DFT results

tetragonal tungsten monoboride by PBEsol (remark: not checked against measurements) => squared Drude plasma energy (along a) 38.3 eV², squared Drude plasma energy (along c) 23.8 eV²
monoclinic HfO2 in P21/c, Sn on Hf's site next to interstitial N, charge 0, spin 1/2, about C1 symmetry, nucleus: O with 3 Hf at 2.09 to 2.18 Å, 2.59 Å from the atom with the most spin by PBEsol on HSE06 geometries => isotropic ¹⁷O hyperfine coupling a -6.79 MHz, axial ¹⁷O hyperfine coupling b (A∥ = a + 2b) -5.09 MHz, quadrupole coupling eQVzz/h of ¹⁷O 1.34 MHz, net spin on the atom (in its Voronoi cell) 0.032 electrons